Calculated properties

formula  symmetry  system  functional  remark  result
Al<sub>5</sub>W  No. 182  reconfigured defect derived from C substituting for W  DFT (r2SCAN)  not checked against measurements; a host atom left its site as it relaxed  E<sub>f</sub> − E<sub>f</sub>,min for C sites, Al-rich limit bounded by zero native defect formation energy 0.01 eV; E<sub>f</sub> − E<sub>f</sub>,min for C sites, W-rich limit bounded by zero native defect formation energy 2.67 eV; formation energy relative to the most stable C site, at the midpoint of the chemical potential range 1.34 eV
AuAl  No. 11  C at a vacancy of Au near Au on Al's site, replacing one 2e Al atom whose nearest neighbor is Au at 2.61 Å, cell with β = 92°  DFT-PBEsol  not checked against measurements; a lower pair with a displaced host atom isn't counted; may depend on the cell's size  E<sub>f</sub> − E<sub>f</sub>,min for C sites, Au-rich limit bounded by zero native defect formation energy 0.22 eV; E<sub>f</sub> − E<sub>f</sub>,min for C sites, Al-rich limit bounded by zero native defect formation energy 2.03 eV; formation energy relative to the most stable C site, at the midpoint of the chemical potential range 1.08 eV